Computed values

PET-OMAD-S (machine-learned potential) run on ZrPt5Zn4 (P4/mmm, #123) finished: formation energy = -0.65 eV per atom